First-principles data

Q: What does PBEsol give for a single ruthenium adatom on ruthenium (0001) with silver on a quarter of the top-layer lattice sites (remark: not checked against measurements; the added element's arrangement is assumed)?
A: The Ea for hopping along the fast-diffusion direction is 1.982 eV and the barrier for replacement of a surface-layer atom by the adatom (exchange process) is 2.210 eV.

Q: What does transition-state theory on rev-vdW-DF2//r²SCAN+rVV10 give for the reaction MoCl5 → MoCl4* + Cl* at a full inhibitor layer of 1,3-dimethylimidazol-2-ylidene (bound by IMe → C5H7N2* + ½ H2; 2.6 per nm²), less one molecule per cell, on clean molybdenum (110) surface (10 Pa gas pressure, 1.54 nm² cell) (remark: not checked against measurements; the product can fall back, so it assumes a further step that takes 1 s; with estimated vibrations)?
A: The base-10 logarithm of the per-site net rate in s⁻¹ at 250 °C, assuming no competing reactions is 1.5, the base-10 logarithm of the per-site net rate in s⁻¹ at 400 °C, assuming no competing reactions is 1.1 and the base-10 logarithm of the per-site net rate in s⁻¹ at 550 °C, assuming no competing reactions is 0.9.

Q: What does r²SCAN give for an O atom (bonded to 3 In and 1 Zn at 2.03 to 2.30 Å) in a-InGaZnO4 obtained at a quenching rate of 270 K ps⁻¹ (defect-free quenched configuration #3) (remark: such values missed their lab check; a learned potential made the glass)?
A: The ¹⁷O quadrupolar coupling constant C_Q is -1.57 MHz and the quadrupolar asymmetry parameter ηQ is 0.57.

Q: What does r²SCAN+rVV10 give for 1H-WSe2 monolayer, free-standing, with one top-side Se point vacancy and one Zn atom (where the adatom comes to rest from above, 2D periodic sheet model with 80 atoms)?
A: The ε_HOMO relative to E_vac on the atom's side is -5.44 eV and the energy of the lowest unoccupied state referenced to the atom-side vacuum level is -4.11 eV.

Task: estimate the ωB97X-D3(BJ) result for gaseous Hf(tBu)Cl3 (name: (tert-butyl)trichlorohafnium).
Answer: center–ligand internuclear distance R(Hf–C) 2.170 Å, center–ligand internuclear distance R(Hf–Cl) 2.335 Å, C–Hf–Cl interatomic angle 105 deg and chlorine–hafnium–chlorine angle 113 deg

Task: estimate the ωB97M-V with measured sublimation enthalpies and rev-vdW-DF2's formation energy of the solid result for the reaction MoH2Cp2(g) + 3 SiH2I2(g) → MoSi2(s) + SiI2(g) + 5 C2H2(g) + 4 H2(g) + 4 I(g) (remark: this method missed its lab check).
Answer: ΔH(298 K) of reaction 15.56 eV

Task: estimate the r²SCAN on HSE06 geometries result for Ti on Zr's site in monoclinic ZrO2 (P21/c) (charge -2, spin 1, about C1 symmetry, nucleus: Zr with 7 O at 1.98 to 2.32 Å, 3.93 Å from the atom with the most spin) (remark: hardly checked against measurements for such a metal; the isotropic part is numerically unsure by about 3 MHz; the isotropic part lacks core polarization; in a test radical the isotropic part was over 25% off the all-electron value).
Answer: ⁹¹Zr Fermi contact term A_iso 1.77 MHz

Q: What does HSE06 give for PbHgNa2 (#63) (r²SCAN geometry, cell setting with c < b < a)?
A: The average Fermi velocity is 5.60 ×10⁵ m/s.

Q: What does ωB97M-V/SMD//B3LYP-D4 with no outer waters give for aqueous-phase [Ir(OH)3(H2O)3] (octahedral structure, 2S + 1 = 1)?
A: The Wiberg index W_Ir–OH is 0.55 and the Ir–O(H2O) WBI is 0.27.

Task: estimate the ωB97M-V//ωB97X-D3(BJ) result for the gas-phase dissociative electron attachment e⁻ + WEtCl5 → WEtCl4 + Cl⁻ (remark: not checked against measurements).
Answer: thermodynamic threshold (T = 0 K) -1.83 eV

Task: estimate the PBE0-D3(BJ) result for the gas-phase reaction VO(OiPr)3 + HF → VOF(OiPr)2 + iPrOH (remark: not checked against measurements; the barrier from the reactants' complex may be much higher).
Answer: enthalpy of activation, ΔH‡, at T = 298 K for a single step, with separated reactants as the zero of enthalpy 17.5 kJ mol⁻¹ and activation entropy at 298 K and 1 bar for a single step, relative to separated reactants -133 J/(mol K)

Task: estimate the PBEsol (partly with r²SCAN force constants) + T-matrix and Boltzmann transport result for an Al dopant on a C site in 3C-SiC (defect charge +3, 2S = 2, off-center Al (vacancy-interstitial-like geometry), phonon-carrier scattering not included) (remark: the same calculation in r2SCAN missed its lab check on dopants that give free carriers; the defect's scattering is probably a little low; leaves out scattering by the defect's spin or reorientation; may not be converged in the phonon mesh; from a small supercell, whose images affect the defect strongly).
Answer: number density of defects degrading the 300 K lattice thermal conductivity by 10% 1.4e+18 cm^-3 and number density of defects degrading the 300 K lattice thermal conductivity by 50% 2.9e+19 cm^-3

Task: estimate the r²SCAN result for Gd-doped m-ZrO2 (P21/c), 12.5 cat% Gd, with 3.12% compensating O vacancies (epitaxial constraint: polar phase (001), biaxial strain 0%, orientation of lowest energy for this phase, 1 SQS, Zr28Gd4O62) (remark: not checked against measurements).
Answer: mean static relative permittivity at constant strain 20.0, static εzz at fixed strain, z along the film normal, the long axis along z and the twofold axis normal to z 17.3, average high-frequency dielectric constant ε∞ 4.73, lowest principal static dielectric constant at constant strain 17.1, middle principal static relative permittivity at fixed strain 21.2 and greatest principal value of the static relative permittivity tensor at zero strain change 21.8

Task: estimate the PBEsol ΔSCF on r²SCAN+rVV10 geometries result for an O atom (bonded to N, and to Al of the surface) of intact adsorbed N2O on Al2O3(0001) (α phase, clean surface) (θ = 0.73 nm⁻²) (remark: less sure, as electrons probably drifted into a level that the hole pulls down).
Answer: BE(O 1s) relative to E_vac of the surface prior to adsorption (single-line experimental calibration) 541.62 eV and O 1s binding energy shift relative to the substrate peak 6.16 eV

Q: What does r²SCAN ΔSCF on HSE06 geometries give for an O atom (bonded to 1 Si at 1.65 Å and 2 Hf at 2.20 to 2.22 Å; 0.4 Å into the amorphous SiO2 from the interface) in a stack of atomistic model 2 of the all-amorphous HfO2-on-SiO2 stack (remark: atoms' shifts narrowly missed their lab check; one small model of the interface; includes this model's interface dipole)?
A: The O 1s XPS peak shift towards higher binding energy from the average position inside the amorphous HfO2 is 0.83 eV.

Q: What does ωB97M-V/SMD//B3LYP-D4 give for the aqueous cleavage of the Si-O bond of Si(OH)-O at a corner of the cage Si4O6, whose other corners bear H (a cluster model of SiO2) by HF with H3O⁺ (3 further explicit waters, etchant at 1 mol/L, its parts already together, associative path) (remark: this method missed its lab check; the change with temperature is unreliable)?
A: The Gibbs energy of activation at 80 °C taken as the largest increase from the reactants or any preceding minimum is 59.8 kJ mol⁻¹ and the log10 of the Eyring rate constant per bond (s⁻¹) at 80 °C and 1 M preassociated etchant is 4.0.

Task: estimate the HISS result for a Pd dopant on a Hf site in monoclinic HfO2 (#14) (total spin moment of 1 μB in the -1 charge state and 0 μB in the -2 charge state, with a metastable structure in the -1 charge state) (remark: a lower electronic state was found; such values missed their lab check).
Answer: Franck–Condon energy EFC in final charge state -1, from the ground-state geometry of initial charge state -2 1.08 eV, S (q = -1, from the q = -2 geometry) 49, energy of the effective phonon mode at charge -1, 1D configuration coordinate for the -1/-2 transition 17 meV, Franck–Condon energy EFC in final charge state -2, from the ground-state geometry of initial charge state -1 1.82 eV, S (q = -2, from the q = -1 geometry) 71 and energy of the effective phonon mode at charge -2, 1D configuration coordinate for the -1/-2 transition 23 meV

Q: What does r²SCAN+rVV10 give for the reaction Si-N + CH3OH → Si-OCH3 + H-N of one molecule with one Si-N bond in SiN:H (amorphous, H content 20 at.%, model Si44N62H26) (one representative 1.74 Å bond, attacked Si coordinated by 1 H and 3 N, leaving N by 3 Si at 111° and 126° to that bond) (remark: the glass is a bond-switching model)?
A: The calculated Γ-point band gap of the cell before the molecule is introduced is 3.98 eV and the calculated supercell band gap at Γ with the unreacted molecule nearby is 4.05 eV.

Task: estimate the ωB97M-V//ωB97X-D3(BJ) result for the gas-phase DI channel e⁻ + PO2 → 2e⁻ + PO⁺ + O (remark: not checked against measurements).
Answer: thermodynamic threshold (T = 0 K) 13.41 eV

Q: What does HSE06 give for CdI2-type RhTe2 (r²SCAN geometry) (remark: without dispersion, so weakly bound layers or chains may lie too far apart)?
A: The resistivity–mean free path product for transport along a, constant-λ approximation is 12.3 ×10⁻¹⁶ Ω m², the (ρ₀λ)_c, constant mean free path is 25.2 ×10⁻¹⁶ Ω m² and the ρ·λ (constant-MFP model, with ρ taken as 3/Tr σ) is 14.8 ×10⁻¹⁶ Ω m².

Q: What does PBEsol give for the B step (close-packed, with a triangular microfacet) on the (111) surface of Al3Sc (L12 structure, unreconstructed, one layer high, from the vicinal (221) surface with terraces 8.3 Å wide, lowest-energy edge termination in PBEsol at midway chemical potentials, whose least coordinated atom is Sc with 7 neighbours, with 0.33 more Sc atoms per period than the crystal and its terraces would have)?
A: The reduction in step energy per period due to relaxation is -11 meV, the number of extra broken bonds per step period relative to the terraces (3.46 Å cutoff) is 4, the step-edge repeat length is 5.76 Å and the step height h is 2.35 Å.

Q: What does B2GP-PLYP-D3(BJ)//ωB97X-D3(BJ) give for gas-phase MoCl3Br2 fragmenting into MoCl3Br and atomic bromine (remark: not checked against measurements)?
A: The D_0 is 1.52 eV.

Q: What does r²SCAN+rVV10 give for Mo on Se's site beside a vacancy of Se in the same plane in free-standing monolayer 2H-MoSe2 (remark: such values missed their lab check)?
A: The (0/+1) donor level above the valence band is 0.24 eV, the (0/+1) donor level below the conduction band is 1.33 eV, the ε(+1/0) − E_vac is -5.34 eV, the (-1/0) acceptor level above the valence band is 1.23 eV, the (-1/0) acceptor level below the conduction band is 0.34 eV and the ε(0/-1) − E_vac is -4.35 eV.

Task: estimate the rev-vdW-DF2 result for Ag in place of one Ti atom 4.2 Å below the Al-terminated γ-TiAl(110) surface (indices of the four-atom cell) (remark: this method missed its lab check on pure metals).
Answer: ΔE_sub (Ag from Ag(s), Ti to Ti(s)) 0.80 eV

Task: estimate the r²SCAN result for a complex of a Si-on-N antisite and a N vacancy defect in β-Si3N4 (#176) (most stable geometry for each charge state) (remark: its two charges lie on unlike sites or axes; not checked against measurements).
Answer: (0/+1) donor level above the valence band 1.31 eV, pressure coefficient of the energy separation from the VBM up to the (+1/0) level 9 meV/GPa and pressure coefficient of the (+1/0) transition level relative to the conduction band, as depth below the CBM 6 meV/GPa

Q: What does TASK give for an O vacancy with 2 of its neighboring O swapped for 2 N, near the a-Al2O3/a-InGaZnO4 interface (0.2 Å from interface 1 on the amorphous InGaZnO4 side) (remark: one site in one model; one charge is only metastable; the defect moves or rebonds away from this site; includes a wider rearrangement of the stack; an unsure charge correction; the same calculation in HSE06 missed its lab check)?
A: The thermodynamic charge-state transition energy (+4/+3) measured from the valence band top of amorphous InGaZnO4 is 2.52 eV.

Q: What does harmonic transition-state theory on rev-vdW-DF2 give for *SiCl3I → *SiCl2I + *Cl on C54-TiSi2(111) (Si-terminated) (remark: this method missed its lab check on barriers)?
A: The base-10 logarithm of the forward reaction rate constant in s⁻¹ at 200 °C is 7.4, the base-10 logarithm of the forward reaction rate constant in s⁻¹ at 300 °C is 8.3, the base-10 logarithm of the forward reaction rate constant in s⁻¹ at 400 °C is 8.9, the log10 of the reverse rate constant in s⁻¹ at 300 °C, per site at unit coverages is 0.2 and the reactive sticking coefficient at 300 °C (log10) is -4.8.

Q: What does HSE06 (partly with r²SCAN force constants) + T-matrix and Boltzmann transport give for B on P's site in zinc-blende InP (F-43m) (charge -2, no free-carrier scattering, 1e20 defects/cm³) (remark: the same calculation in r2SCAN missed its lab check on dopants that give free carriers)?
A: The κ_lat at 300 K with the defects modeled as pure mass disorder is 67.4 W m⁻¹ K⁻¹.

Q: What does r²SCAN give for a pair of Ti atoms, each substituting for Al, in Al2Cu (#140) (θ phase structure, 96-site supercell, 5.04 Å apart, on lattice sites 4.74 Å apart, sharing 1 host neighbour)?
A: The V_rel(pair) − ΣV_rel(isolated defects) is 0.1 Å3, the largest shift in position of any host atom is 0.21 Å, the Bader charge on Ti is 1.12 e, the d_min(Ti-Cu) is 2.66 Å and the Ti off-site displacement is 0.22 Å.

Q: What does optB88-vdW//rev-vdW-DF2 give for the reaction Ta((CH3)3CN)(N(CH3)2)(NH3)* → Ta((CH3)3CN)(HN(CH3)2)(NH2)* on N-terminated ε-TaN(10-11) (remark: the same calculation in rev-vdW-DF2 missed its lab check)?
A: The intrinsic activation energy of the surface step, from the adsorbed reactant is 1.56 eV.

Q: What does B3LYP-D4/C-PCM with no outer waters give for the aqueous species CoF2(H2O)4⁺ (octahedral structure, 2S + 1 = 1)?
A: The oxygen–hydrogen bond length for the most positive hydrogen is 0.975 Å, the vibrational zero-point energy is 283.2 kJ mol⁻¹ and the coordination number of cobalt is 6.

Q: What does CCSD(T)//ωB97X-D3(BJ) give for the gas-phase dissociative electron attachment e⁻ + Zn(NHMe) → Zn + NHMe⁻ (remark: not checked against measurements)?
A: The thermodynamic threshold (T = 0 K) is 0.30 eV.